Computed values

a mean-field microkinetic model on r2SCAN+rVV10//rev-vdW-DF2 (worse than guessing on published processes) predicts that thermally activated ALD of IrSi using IrCl(CO)3/SiH2Cl2 cycles on IrSi(011) terminated by silicon (cell edges b < a < c) (doses: 10 Pa for 2 s then 100 Pa for 10 s, with 5 s purges) (remark: this model missed its lab check; growth from the precursor alone may be false; the model has no sink for the precursor's carbon, so any that stays limits growth; some by-products' volatility is assumed; saturation is unsure, as dense layers rebuild the surface; no growth of IrSi, with solid C favoured; that may be false, as this functional puts deposition too far uphill) has a net Ir growth per cycle at 100 °C of 0.00 atoms/nm² and a net Si growth per cycle at 100 °C of 0.00 atoms/nm². a mean-field microkinetic model on RPBE//rev-vdW-DF2 (worse than guessing on published processes) predicts that Ir(acac)3-based thermal ALD of iridium on iridium (111) with CH3CH(CH3)OH as the reactant gas (doses: 10 Pa for 2 s then 100 Pa for 10 s, with 5 s purges, acac: acetylacetonate) (remark: this model missed its lab check; the model has no sink for the precursor's carbon, so any that stays limits growth; no growth of Ir; that may be false, as this functional puts deposition too far uphill) has a net Ir growth per cycle at 100 °C of 0.00 atoms/nm², a net Ir growth per cycle at 200 °C of 0.00 atoms/nm², a net Ir growth per cycle at 300 °C of 0.00 atoms/nm² and a net Ir growth per cycle at 400 °C of 0.00 atoms/nm².